{"formula": "wolframite-type ScTaO₄", "sg": "#13", "case": "tantalum-site hafnium, 1-in-4 replacement", "xc": "DFT (r2SCAN)", "total spin magnetic moment of the cell [μ_B]": 1, "largest single-site spin moment (m_max) [μ_B]": 0.157}
{"formula": "InGa₂N₂As", "sg": "#156", "case": "neutral missing nitrogen atom (next to 4 Ga), 48-atom supercell", "xc": "hybrid DFT (HSE06)", "remark": "doubtful", "total spin magnetic moment of the cell [μ_B]": 0.000, "largest single-site spin moment (m_max) [μ_B]": 0.001}
{"formula": "GdTlSe₂", "sg": "#166", "case": "thallium-site mercury, 1-in-7 replacement", "xc": "PBEsol+U", "remark": "doubtful", "total spin magnetic moment of the cell [μ_B]": 49, "largest single-site spin moment (m_max) [μ_B]": 6.879}
{"formula": "KBr₂Cl", "sg": "#8", "case": "bromine-site selenium (3-fold site), 1-in-16 replacement", "xc": "DFT (PBEsol)", "total spin magnetic moment of the cell [μ_B]": 1, "largest single-site spin moment (m_max) [μ_B]": 0.389}
{"formula": "zircon LuVO₄", "case": "vanadium-site ruthenium, 1-in-6 replacement", "xc": "r2SCAN+D3(BJ)", "total spin magnetic moment of the cell [μ_B]": 1, "largest single-site spin moment (m_max) [μ_B]": 0.531}
{"formula": "trigonal Se", "case": "substitutional molybdenum atom, dopant: Mo, 3.7%", "xc": "PBEsol+SOC", "remark": "doubtful: the moment doesn't fit the electron count, so bands are partly filled on this k-mesh", "total spin magnetic moment of the cell [μ_B]": 0.996, "largest single-site spin moment (m_max) [μ_B]": 0.787, "largest magnitude of the atomic orbital moment μL [μ_B]": 0.003}
{"formula": "CsB₃H₈", "sg": "#63", "case": "neutral missing hydrogen atom (site 1 of 3), 72-atom supercell", "xc": "DFT (PBEsol)", "total spin magnetic moment of the cell [μ_B]": 1, "largest single-site spin moment (m_max) [μ_B]": 0.060}
{"formula": "K₂MnH₆", "sg": "#225", "case": "manganese-site bismuth, 1-in-4 replacement", "xc": "hybrid DFT (HSE06)", "remark": "doubtful: the run may have ended in a false, metastable or unconverged electronic or spin state", "total spin magnetic moment of the cell [μ_B]": 8}
{"formula": "ScZnCrO₄", "sg": "#74", "case": "neutral missing zinc atom, 28-atom supercell", "xc": "optB88-vdW", "total spin magnetic moment of the cell [μ_B]": 0.005, "largest single-site spin moment (m_max) [μ_B]": 2.303}
{"formula": "YScGe₂O₇", "sg": "#5", "case": "neutral missing germanium atom, 33-atom supercell", "xc": "DFT (PBEsol)", "remark": "doubtful", "total spin magnetic moment of the cell [μ_B]": 2, "largest single-site spin moment (m_max) [μ_B]": 1.064}
{"formula": "ordered HfS₁.₆Se₀.₄", "case": "neutral missing selenium atom in a sheet, 30-atom supercell", "xc": "DFT (r2SCAN)", "remark": "doubtful: the moment doesn't fit the electron count, so bands are partly filled on this k-mesh", "total spin magnetic moment of the cell [μ_B]": 0.667, "largest single-site spin moment (m_max) [μ_B]": 0.197}
{"formula": "ZrS₂I₂", "case": "sulfur-site arsenic (site 2 of 2) in a sheet, 1-in-12 replacement", "xc": "DFT (r2SCAN)", "total spin magnetic moment of the cell [μ_B]": 1, "largest single-site spin moment (m_max) [μ_B]": 0.185}
{"formula": "Ti₃TaCo₈", "sg": "#115", "case": "titanium-site hafnium (next to 12 Co, 2 Ta and 2 Ti), 1-in-6 replacement", "xc": "DFT (PBEsol)", "remark": "doubtful", "total spin magnetic moment of the cell [μ_B]": 2.098}
{"formula": "Y₂H₂BrI₃", "sg": "#156", "case": "neutral missing iodine atom (site 1 of 3), 32-atom supercell", "xc": "DFT-LDA", "total spin magnetic moment of the cell [μ_B]": 1, "largest single-site spin moment (m_max) [μ_B]": 0.092}
{"formula": "BiIn₃Se₆", "sg": "#11", "case": "indium-site tin (site 2 of 3), 1-in-12 replacement", "xc": "DFT-LDA", "remark": "doubtful", "total spin magnetic moment of the cell [μ_B]": 0.155, "largest single-site spin moment (m_max) [μ_B]": 0.034}
{"formula": "ordered Hf₀.₅Zr₀.₅O₂", "sg": "#109", "case": "hafnium-site scandium, 1-in-4 replacement", "xc": "DFT (r2SCAN)", "total spin magnetic moment of the cell [μ_B]": 1}
{"formula": "KFeSSe", "sg": "#3", "case": "neutral missing iron atom (site 2 of 2), 48-atom supercell", "xc": "DFT-LDA", "total spin magnetic moment of the cell [μ_B]": 4, "largest single-site spin moment (m_max) [μ_B]": 3.136}
{"formula": "V2Pt2S3Se5", "sg": "Cm", "case": "P substituting for S (site 2 of 3), 1 in 6", "xc": "r2SCAN+D3(BJ)", "total spin magnetic moment of the cell [μ_B]": 3.013, "largest single-site spin moment (m_max) [μ_B]": 1.170}
{"formula": "ordered In₀.₅Al₀.₅P₀.₅Sb₀.₅", "sg": "#9", "case": "antimony-site tin, 1-in-8 replacement", "xc": "WC", "remark": "doubtful", "total spin magnetic moment of the cell [μ_B]": 0.382, "largest single-site spin moment (m_max) [μ_B]": 0.103}
{"formula": "CsP₂H₃O₆", "sg": "#2", "case": "phosphorus-site sulfur (site 2 of 2), 1-in-4 replacement", "xc": "DFT (PBEsol)", "total spin magnetic moment of the cell [μ_B]": 1, "largest single-site spin moment (m_max) [μ_B]": 0.097}
{"formula": "Li₂SnF₆", "sg": "#136", "case": "neutral missing fluorine atom (site 1 of 2), 36-atom supercell", "xc": "DFT (r2SCAN)", "total spin magnetic moment of the cell [μ_B]": 1, "largest single-site spin moment (m_max) [μ_B]": 0.381}
{"formula": "AsOF", "sg": "Cc", "case": "Si substituting for As, 1 in 12", "xc": "rVV10", "total spin magnetic moment of the cell [μ_B]": 1}
{"formula": "FeMnAl2", "sg": "P4/mmm", "case": "Ni substituting for Fe, 1 in 8", "xc": "GAM", "remark": "doubtful: the result may owe much to the strain of another method's geometry", "total spin magnetic moment of the cell [μ_B]": 38.71, "largest single-site spin moment (m_max) [μ_B]": 3.369}
{"formula": "CsMgH₃", "sg": "#166", "case": "magnesium-site sodium (site 1 of 2), dopant: Na, 16.7%", "xc": "SOGGA11", "total spin magnetic moment of the cell [μ_B]": 0.992, "largest single-site spin moment (m_max) [μ_B]": 0.027}
{"formula": "Ga₂BiSbO₈", "sg": "#65", "case": "neutral gallium antisite on the bismuth site, 48-atom supercell", "xc": "DFT (PBEsol)", "remark": "doubtful", "total spin magnetic moment of the cell [μ_B]": 0.300, "largest single-site spin moment (m_max) [μ_B]": 0.131}
{"formula": "InAl₂BP₄", "sg": "#160", "case": "neutral missing boron atom, 32-atom supercell", "xc": "DFT (r2SCAN)", "total spin magnetic moment of the cell [μ_B]": 1.097, "largest single-site spin moment (m_max) [μ_B]": 0.180}
{"formula": "Mn₃Si₂Te₆", "sg": "#163", "case": "neutral tellurium antisite on the silicon site, 44-atom supercell", "xc": "DFT (r2SCAN)", "remark": "not the ground state; doubtful: the moment doesn't fit the electron count, so bands are partly filled on this k-mesh", "total spin magnetic moment of the cell [μ_B]": 59.65, "largest single-site spin moment (m_max) [μ_B]": 4.621}
{"formula": "MgTaRuIr", "sg": "#216", "case": "neutral tantalum antisite on the ruthenium site, 32-atom supercell", "xc": "rVV10", "remark": "doubtful: the moment doesn't fit the electron count, so bands are partly filled on this k-mesh", "total spin magnetic moment of the cell [μ_B]": 1.47, "largest single-site spin moment (m_max) [μ_B]": 0.574}
{"formula": "Rb₂PdH₆", "sg": "#225", "case": "neutral interstitial rubidium, 36-atom supercell", "xc": "DFT-LDA", "remark": "doubtful", "total spin magnetic moment of the cell [μ_B]": 0.000, "largest single-site spin moment (m_max) [μ_B]": 0.000}
{"formula": "Ga₂AlN₃", "sg": "#9", "case": "aluminum-site cadmium, 1-in-6 replacement", "xc": "WC", "total spin magnetic moment of the cell [μ_B]": 0.926, "largest single-site spin moment (m_max) [μ_B]": 0.181}
{"formula": "RbCaCl₃", "sg": "#161", "case": "neutral missing chlorine atom, 30-atom supercell", "xc": "r2SCAN+D4", "total spin magnetic moment of the cell [μ_B]": 1, "largest single-site spin moment (m_max) [μ_B]": 0.063}
{"formula": "Cs₂Mn₃Se₄", "sg": "#72", "case": "neutral missing selenium atom, 36-atom supercell", "xc": "r2SCAN+rVV10", "remark": "not the ground state", "total spin magnetic moment of the cell [μ_B]": 60, "largest single-site spin moment (m_max) [μ_B]": 4.561}